Computed values

[DFT-PBE] umangite (Cu3Se2), (1 0 0) facet, 6.4 Å thick film: surface energy = 0.89 J/m²